With G0W0 from r2SCAN, we obtain for BeHg$_{2}$Te$_{3}$ in Cmc2$_{1}$ a bandgap calculated with G0W0 of 1.35 eV.
With G0W0 from r2SCAN, we obtain for Bi2MgTe4 in R-3m a bandgap calculated with G0W0 of 1.12 eV.
Calculations on GeN$_{3}$P in P2$_{1}$ with G0W0 from r2SCAN yield a bandgap calculated with G0W0 of 6.05 eV.
With G0W0 from r2SCAN, we obtain for BaO$_{3}$Zn$_{2}$ in Cmc2$_{1}$ a bandgap calculated with G0W0 of 3.93 eV.
With G0W0 from r2SCAN, we obtain for CdMg$_{2}$Te$_{3}$ in Cc a bandgap calculated with G0W0 of 3.26 eV.
Calculations on O$_{5}$Sc$_{2}$Ti in Cmc2$_{1}$ with G0W0 from r2SCAN yield a bandgap calculated with G0W0 of 5.52 eV.
With G0W0 from r2SCAN, we obtain for Bi4GeSe7 in P-3m1 a bandgap calculated with G0W0 of 0.91 eV.
As measured, Al2O3 (R-3c) has a band gap of 9.0 eV (α (corundum), approximate value). Calculations on corundum (aluminium oxide) with G0W0 from r2SCAN yield a bandgap calculated with G0W0 of 9.34 eV.